DFT results

Crystal  Symmetry  Functional  Mean nearest-neighbour (NN) distance of indium for a coordination number of 12 [Å]
orthorhombic InTi  Imma, No. 74  DFT (PBEsol)  3.054
orthorhombic Sn<sub>2</sub>InAg<sub>7</sub>Au<sub>2</sub>  Amm2, No. 38  DFT (PBEsol)  3.008